[ωB97X-D3(BJ)] insertion reaction VOCl3 + SiF2 → VO(SiClF2)Cl2 in the gas phase (remark: a species has a lower, rearranged form): partial charge on the product's vanadium atom (Hirshfeld scheme) = 0.39 e, partial charge on the product's silicon atom (Hirshfeld scheme) = 0.41 e